{"compound": "Y₄AuZn₂Al", "space_group": "R3̄m", "method": "WC", "density of states within about 0.2 eV of the Fermi energy [states/eV per atom]": 0.744}
{"compound": "Pd₆GeSi₂", "space_group": "P6̄2m", "method": "DFT-PBEsol", "density of states within about 0.2 eV of the Fermi energy [states/eV per atom]": 0.198, "Hill shear modulus [GPa]": 47.58, "Hill-averaged Young's modulus [GPa]": 131.9, "elastic stiffness coefficient c11 [GPa]": 250.6, "elastic stiffness coefficient c12 [GPa]": 175.6, "elastic stiffness coefficient c13 [GPa]": 180.7}
{"compound": "Pt2Au3", "space_group": "R-3m", "system": "+2% biaxial strain in the (0001) plane, other dimensions held", "method": "hybrid DFT (HSE06)", "density of states within about 0.2 eV of the Fermi energy [states/eV per atom]": 0.363, "energy difference ΔE with respect to the unstrained lattice [meV atom⁻¹]": 17.20, "⟨σ∥⟩ (tension positive) [GPa]": 7.797}
{"compound": "SnPd2Cu", "space_group": "Fm-3m", "method": "hybrid DFT (HSE06)", "density of states within about 0.2 eV of the Fermi energy [states/eV per atom]": 0.307, "Fermi-surface average of vF [10⁵ m/s]": 11.46}
{"compound": "CaYPd₄Al₂", "space_group": "P6̄m2", "method": "DFT-PBEsol", "density of states within about 0.2 eV of the Fermi energy [states/eV per atom]": 0.501, "Hill shear modulus [GPa]": 36.08, "Hill-averaged Young's modulus [GPa]": 94.94, "elastic stiffness coefficient c11 [GPa]": 158.2, "elastic stiffness coefficient c12 [GPa]": 87.34, "elastic stiffness coefficient c13 [GPa]": 53.57}
{"compound": "ZrRuZn₂", "space_group": "P4/mmm", "system": "lattice fixed to that of ZrRuAu₂", "method": "hybrid DFT (HSE06)", "density of states within about 0.2 eV of the Fermi energy [states/eV per atom]": 0.538}
{"compound": "Ti₂VSn", "space_group": "Ama2", "method": "DFT-PBEsol", "density of states within about 0.2 eV of the Fermi energy [states/eV per atom]": 1.698}
{"compound": "YPt₂Ag", "space_group": "I4/mmm", "method": "DFT (r2SCAN)", "density of states within about 0.2 eV of the Fermi energy [states/eV per atom]": 0.280, "Fermi-surface average of vF [10⁵ m/s]": 7.361, "directionally averaged bare plasma frequency [eV]": 4.942, "ωp (basal plane) [eV]": 4.966, "c-axis Drude plasma frequency [eV]": 4.895, "directionally averaged resistivity–mean free path product [10⁻¹⁶ Ω m²]": 16.70}